First-principles data

The reaction [S]* + AlMe2(OiPr) → Me* + [S]AlMe(OiPr)* (AlMe2(OiPr) = isopropoxodimethylaluminium) at a full inhibitor layer of butanethiol (bound by BuSH → C4H9* + S* + ½ H2; 2.7 per nm²) on W (110), bare (1.48 nm² supercell) was studied in r²SCAN+rVV10 (remark: not checked against measurements; an unconfirmed saddle), where its transition-state energy (relative to the separated reactants) equals 0.17 eV and its activation barrier (from the adsorbed state) equals 0.92 eV.
The ligand transfer F* + Al(C2H5)3 → C2H5* + AlF(C2H5)2, which hands C2H5 to a top Zn atom (originally bonded to 4 F and 1 O) on fluorinated wurtzite ZnO(10-10), with 11.9 F per nm² (1.34 nm² cell) was studied in HSE06-D3(BJ)//r²SCAN+rVV10 (remark: r2SCAN+rVV10 missed its lab check on barriers; a higher saddle may lie on the way; a lower path may exist; the surface is metastable, as it has a lower form), where its transition-state energy (relative to the separated reactants) equals -1.18 eV.
Within rev-vdW-DF2//r²SCAN+rVV10, the reaction [C6H6N]* + Ru(tmm)(CO)3 → [C6H6N]Ru(tmm)(CO)2* + CO (Ru(tmm)(CO)3 = tricarbonyl(trimethylenemethane)ruthenium) at a full inhibitor layer of aniline (bound by aniline + OH* → C6H6N* + H2O; 2.3 per nm²) on hydroxylated m-ZrO2(-111), bridging OH coverage 4.5 nm⁻² (1.33 nm² supercell) (remark: not checked against measurements; an unconfirmed saddle) is found to have a transition-state energy (relative to the separated reactants) of 1.31 eV and an activation barrier (from the adsorbed state) of 2.02 eV.
The reaction Cl* + Si2H6 → H* + SiH2(SiH3)Cl on chlorine-passivated Si0.5Ge0.5(100)-(2×1) surface with a single Cl on every dimer atom (1.22 nm² supercell) was studied in optB88-vdW//r²SCAN+rVV10 (remark: r2SCAN+rVV10 missed its lab check on barriers; a lower path may exist; one random arrangement of the alloy), where its transition-state energy (relative to the separated reactants) equals 1.02 eV.
Within r²SCAN+rVV10, the reaction O-[C3H9Si]* + MoCl5 → O-MoCl4* + [C3H9Si]Cl at a full inhibitor layer of (dimethylamino)trimethylsilane (bound by SiMe3(NMe2) + H* → SiC3H9* + C2H7N; 2.8 per nm²), less one molecule per cell, on a-SiO2 with a surface OH coverage of 4.1 per nm² (1.45 nm² supercell) (remark: not checked against measurements; an unconfirmed saddle; one patch of a glass that a learned potential made; the slab has a lower form) is found to have a transition-state energy (relative to the separated reactants) of 1.19 eV and an activation barrier (from the adsorbed state) of 1.85 eV.
The reaction Si-O + H2 → Si-H + H-O of one molecule with one Si-O bond in SiO2 (amorphous, Si:OH = 6:1, model formula Si36O75H6) (at a typical Si–O–Si linkage of 134°, breaking bond 1.61 Å, target Si bonded to 4 O, leaving O to 2 Si) was studied in r²SCAN+rVV10 (remark: barely checked against measurements; the glass is a bond-switching model; probably about 0.2 eV too low, to judge by coupled cluster on molecules), where its transition-state energy (relative to the free gas and the empty glass) equals 2.64 eV and its activation barrier (from the molecule's lowest state beside the bond) equals 2.74 eV.
Within rev-vdW-DF2//r²SCAN+rVV10, the reaction [C6H17N2Si]* + Ti(NMe2)4 → NMe2* + [C6H17N2Si]Ti(NMe2)3* (Ti(NMe2)4 = tetrakis(dimethylamido)titanium) at a full inhibitor layer of bis(dimethylamino)dimethylsilane (bound by SiMe2(NMe2)2 → SiC6H17N2* + ½ H2; 1.9 per nm²) on Ru (0001), bare (1.57 nm² supercell) (remark: not checked against measurements; from a constrained structure, not a true saddle) is found to have a transition-state energy (relative to the separated reactants) of 2.63 eV and an activation barrier (from the adsorbed state) of 3.17 eV.
The reaction RuO4 → RuO4* (in which the surface's Si-N bond parts) at a full inhibitor layer of hexafluoroacetylacetone (enol) (bound by Hhfac + NH2* → C5HO2F6* + NH3; 1.7 per nm²), less one molecule per cell, on NH2/NH-terminated amorphous Si3N4 (4.3 NH2/nm², 4.3 NH/nm²) (1.16 nm² supercell) was studied in optB88-vdW//r²SCAN+rVV10 (remark: not checked against measurements; a structure isn't fully relaxed; from a constrained structure, not a true saddle; its edge-sharing tetrahedra may be unusually reactive; one patch of a glass that a learned potential made; the slab has a lower form), where its transition-state energy (relative to the separated reactants) equals 2.56 eV, its activation barrier (from the adsorbed state) equals 3.41 eV and its shift of the transition-state energy by the inhibitor (inhibited less uninhibited surface, each at its best site) equals 2.37 eV.
Within r²SCAN+rVV10, the reaction RuO4 → RuO4* (between the inhibitors) at a full inhibitor layer of benzotriazole (bound by benzotriazole → C6H4N3* + ½ H2; 4.7 per nm²), less one molecule per cell, on Cu (111), bare (1.48 nm² supercell) (remark: not checked against measurements; the inhibitors move aside, over an unknown barrier; the top may be a constrained point on the way into the layer) is found to have a transition-state energy (relative to the separated reactants) of -0.54 eV.
The reaction [C6H5N]H* + Hf(NEtMe)4 → [C6H5N]Hf(NEtMe)3* + HNEtMe (Hf(NEtMe)4 = tetrakis(ethylmethylamido)hafnium) at a full inhibitor layer of aniline (bound by aniline + OH* → C6H6N* + H2O; 4.2 per nm²) on amorphous HfO2 with 6.7 OH per nm² (1.19 nm² cell) was studied in r²SCAN+rVV10 (remark: not checked against measurements; a higher saddle may lie on the way; an unconfirmed saddle; one patch of a glass that a learned potential made), where its transition-state energy (relative to the separated reactants) equals 1.49 eV.
The reaction MoO2Br2 → MoOBr2* + O* on Mo (110), bare (1.12 nm² supercell) was studied in rev-vdW-DF2//r²SCAN+rVV10 (remark: r2SCAN+rVV10 missed its lab check on barriers; a higher saddle may lie on the way; a structure isn't fully relaxed; an unconfirmed saddle), where its transition-state energy (relative to the separated reactants) equals -5.00 eV.
Within rev-vdW-DF2 on r²SCAN+rVV10 geometries, the reaction Si-O + NH3 → Si-NH2 + H-O of one molecule with one Si-O bond in P2O5-SiO2 glass with an atomic ratio Si:P of 8:1 (model composition Si32P4O74) (search over bonds of this kind, lowest result) (remark: barely checked against measurements; the glass is a bond-switching model; probably about 0.2 eV too low, to judge by coupled cluster on molecules; a higher saddle may lie on the way) is found to have a transition-state energy (relative to the free gas and the empty glass) of 0.43 eV.
The reaction Si-CH3 + CH3OH → Si-OCH3 + CH4 of one molecule with one Si-CH3 bond in organosilicate glass (SiCOH) with CH3/Si = 2/3 (Si27C18O45H54 model) (scission of one 1.83 Å bond chosen for its low-lying transition state, with 3 O and 1 C around the attacked silicon and 3 H and 1 Si around the leaving carbon, whose other bonds lie 111°, 111° and 111° from it) was studied in r²SCAN on r²SCAN+rVV10 geometries (remark: barely checked against measurements; the glass is a bond-switching model; probably about 0.2 eV too low, to judge by coupled cluster on molecules), where its transition-state energy (relative to the free gas and the empty glass) equals 1.78 eV and its activation barrier (from the molecule's lowest state beside the bond) equals 2.04 eV.
The reaction O-H* + MoCl5 → O-MoCl4* + HCl at a full inhibitor layer of acetylacetone (enol) (bound by Hacac + OH* → C5H7O2* + H2O; 3.6 per nm²) on a-Al2O3 with a surface OH coverage of 7.2 per nm² (1.11 nm² supercell) was studied in HSE06-D3(BJ)//r²SCAN+rVV10 (remark: not checked against measurements; a surface atom is drawn up, over an unknown barrier; an unconfirmed saddle; one patch of a glass that a learned potential made; the slab has a lower form), where its transition-state energy (relative to the separated reactants) equals 1.08 eV and its shift of the transition-state energy by the inhibitor (inhibited less uninhibited surface, each at its best site) equals 2.52 eV.
Within r²SCAN+rVV10, the reaction Si-O + H2O → Si-OH + H-O of one molecule with one Si-O bond in amorphous CaMgSi2O6 network (scission of one typical 1.59 Å bond, first shell of attacked Si: 4 O, of departing O: 1 Si + 2 Ca, O-centered angles involving this bond 129° and 130°) (remark: barely checked against measurements; a learned potential made the glass; other bonds change too; probably about 0.2 eV too low, to judge by coupled cluster on molecules; the search is unsure in glasses with a metal; the highest of 2 saddles; the attacked bond doesn't fully break; a higher saddle may lie on the way) is found to have a transition-state energy (relative to the free gas and the empty glass) of 0.86 eV.
The reaction Si-N + H2O → Si-OH + H-N of one molecule with one Si-N bond in amorphous Hf2Si2O5N2 network (one typical site, r(Si–N) = 1.69 Å, CN of attacked Si = 2 O + 2 N, CN of leaving N = 3 Si, θ(Si–N–Si) = 120°, 151° from the reacting bond) was studied in rev-vdW-DF2 on r²SCAN+rVV10 geometries (remark: barely checked against measurements; a learned potential made the glass; other bonds change too; probably about 0.2 eV too low, to judge by coupled cluster on molecules; the search is unsure in glasses with a metal; the attacked bond doesn't fully break), where its transition-state energy (relative to the free gas and the empty glass) equals 1.43 eV.
Within rev-vdW-DF2 on r²SCAN+rVV10 geometries, the reaction Si-C + NH3 → Si-NH2 + H-C of one molecule with one Si-C bond in organosilicate glass (SiCOH) with 25% of its bridges as Si-CH2-Si (Si32C16O48H32 model) (scission of one 1.88 Å bond chosen for its low-lying transition state, with 1 O and 3 C around the attacked silicon and 2 H and 2 Si around the leaving carbon, whose other bonds lie 103°, 112° and 120° from it) (remark: barely checked against measurements; the glass is a bond-switching model; probably about 0.2 eV too low, to judge by coupled cluster on molecules) is found to have a transition-state energy (relative to the free gas and the empty glass) of 1.51 eV and an activation barrier (from the molecule's lowest state beside the bond) of 0.73 eV.
The reaction Si-O + H2O → Si-OH + H-O of one molecule with one Si-O bond in amorphous HfSiO4 network (scission of one typical 1.61 Å bond, first shell of attacked Si: 4 O, of departing O: 1 Si + 2 Hf, O-centered angles involving this bond 96° and 159°) was studied in r²SCAN on r²SCAN+rVV10 geometries (remark: barely checked against measurements; a learned potential made the glass; other bonds change too; probably about 0.2 eV too low, to judge by coupled cluster on molecules; the search is unsure in glasses with a metal; the attacked bond doesn't fully break), where its transition-state energy (relative to the free gas and the empty glass) equals 1.39 eV.
Within r²SCAN on r²SCAN+rVV10 geometries, the reaction Si-N + H2 → Si-H + H-N of one molecule with one Si-N bond in SiBCN glass (H atomic fraction 8%, model stoichiometry Si28B24N54C8H10) (averaged over 3 representative bonds) (remark: barely checked against measurements; the glass is a bond-switching model; this glass's gap and easiest reactions may be those of defects; probably about 0.2 eV too low, to judge by coupled cluster on molecules; many such bonds gave no path; at some sites the attacked bond doesn't fully break) is found to have a transition-state energy (relative to the free gas and the empty glass) of 2.74 eV and an activation barrier (from the molecule's lowest state beside the bond) of 2.43 eV.
Within rev-vdW-DF2 on r²SCAN+rVV10 geometries, the reaction Si-Si + NH3 → Si-NH2 + H-Si of one molecule with one Si-Si bond in SiOₓ glass (x = 1.5, simulated as Si44O66) (search over bonds of this kind, lowest result) (remark: barely checked against measurements; the glass is a bond-switching model; probably about 0.2 eV too low, to judge by coupled cluster on molecules) is found to have a transition-state energy (relative to the free gas and the empty glass) of 0.92 eV.
The reaction Si-O + NH3 → Si-NH2 + H-O of one molecule with one Si-O bond in amorphous Si2N2O (at one 1.63 Å bond picked for a low transition state, with the attacked Si bonded to 3 O and 1 N, and the leaving O to 2 Si at an angle of 122° to the bond) was studied in rev-vdW-DF2 on r²SCAN+rVV10 geometries (remark: barely checked against measurements; a learned potential made the glass; probably about 0.2 eV too low, to judge by coupled cluster on molecules; the attacked bond doesn't fully break), where its transition-state energy (relative to the free gas and the empty glass) equals 0.47 eV and its activation barrier (from the molecule's lowest state beside the bond) equals 1.44 eV.
The reaction Ru(EtCp)(dmpd) → Ru(EtCp)* + dmpd* (Ru(EtCp)(dmpd) = (2,4-dimethylpentadienyl)(ethylcyclopentadienyl)ruthenium) at a full inhibitor layer of ethanol (bound by EtOH → C2H5O* + ½ H2; 6.7 per nm²) on bare TiN(100) slab (1.78 nm² supercell) was studied in optB88-vdW//r²SCAN+rVV10 (remark: not checked against measurements; a surface atom is drawn up, over an unknown barrier; from a constrained structure, not a true saddle), where its transition-state energy (relative to the separated reactants) equals 6.56 eV, its activation barrier (from the adsorbed state) equals 7.30 eV and its shift of the transition-state energy by the inhibitor (inhibited less uninhibited surface, each at its best site) equals 6.58 eV.
Within r²SCAN+rVV10, the reaction Si-C + HF → Si-F + H-C of one molecule with one Si-C bond in hydrogenated amorphous silicon carbonitride (SiCN:H) with 39% H (modelled as Si36N22C28H54) (at one 1.91 Å bond picked as typical, with the attacked Si bonded to 1 N and 3 C, and the leaving C to 4 Si at angles of 99°, 102° and 108° to the bond) (remark: barely checked against measurements; the glass is a bond-switching model; probably about 0.2 eV too low, to judge by coupled cluster on molecules) is found to have a transition-state energy (relative to the free gas and the empty glass) of 1.62 eV and an activation barrier (from the molecule's lowest state beside the bond) of 2.03 eV.